PbZnSe2 (R3m, No. 160) was studied in rVV10, where its compression modulus equals 39 GPa.
CdSO4 (Cmcm) was studied in r²SCAN, where its compression modulus equals 63 GPa.
Within PBEsol, Fe2InPb (Imm2) is found to have a compression modulus of 99 GPa.
Within PET-MAD-S 1.6+D3(BJ) (machine-learned potential), Ga7AlAs7P (R3m, No. 160) is found to have a compression modulus of 68 GPa.
Within MACE-MPA-0 (machine-learned potential), Sc2LaBiO6 (Cc, No. 9) is found to have a compression modulus of 103 GPa.
InGa3AlAs2Sb3 (Cm, No. 8) was studied in PBEsol, where its compression modulus equals 55 GPa.
La2AlTe (Cmcm) was studied in PET-MAD-S 1.6 (machine-learned potential), where its compression modulus equals 55 GPa.
Within PBEsol, Ti2WB2 (P4/mbm, No. 127) is found to have a compression modulus of 245 GPa.